Simulation summary

Se vacancy near the interface of h-BN on monolayer WSe2, 1.6 Å into the monolayer WSe2 from interface 2, at a site bonded to 3 W / HSE06+D3(BJ) (remark: one site in one model; one charge is only metastable; includes a wider rearrangement of the stack; not converged with the cell's size; this method missed its lab check; includes rebonding) / vertical level above valence band of monolayer WSe2 (charge -1 to -2) 2.15 eV / reorganization energy in the final charge state, q = -1 → -2 0.16 eV / mass-weighted displacement ΔQ between charge states -1 and -2 45.1 amu^½ Å
near-interface V_O, amorphous HfO2 on 1L WSe2, 4.2 Å into the amorphous HfO2 from interface 2, at a site bonded to 3 Hf / HSE06+D3(BJ) (remark: one site in one model; one charge is only metastable; a nearby site is lower; a lower state of another sort isn't counted; a lower structure may be missing; this method missed its lab check; includes rebonding) / vertical level above valence band of monolayer WSe2 (charge +1 to +2) -0.26 eV / reorganization energy in the final charge state, q = +1 → +2 2.32 eV / mass-weighted displacement ΔQ between charge states +2 and +1 26.4 amu^½ Å
an O dangling bond (backed by one Al) near the interface of amorphous Al2O3 on monolayer WSe2, 1.0 Å into the amorphous Al2O3 from interface 2 / HSE06+D3(BJ) (remark: one site in one model; a metastable level; not converged with the cell's size; this method missed its lab check; includes rebonding) / vertical level above valence band of monolayer WSe2 (charge +1 to 0) 1.15 eV / reorganization energy in the final charge state, q = +1 → 0 1.12 eV / mass-weighted displacement ΔQ between charge states +1 and 0 25.3 amu^½ Å